| crystal | symmetry | method | result |
|---|---|---|---|
| Sr2NbMoO6 | C2/m | r²SCAN+rVV10 | largest local moment 1.35 μB; net magnetization 0.00 T; magnetic energy difference ΔE = E_other − E_FM (lowest-energy other order) -167 meV per magnetic atom |
| YBi3Se6 | R-3 | HSE06 | calculated minimum direct energy gap 1.92 eV; calculated SOC-corrected band gap 1.31 eV |
| Ca3NiSn3 | C2/m | r²SCAN+rVV10 | calculated density 4.92 g/cm^3; formation energy ΔE_cp relative to the most competing phases -1 meV atom⁻¹; cohesive energy (E_coh) 3.80 eV per atom; Fermi-level density of states 0.36 per eV per atom |
| SrBiVO5 | P-1 | r2SCAN | static ε_r 13.9 |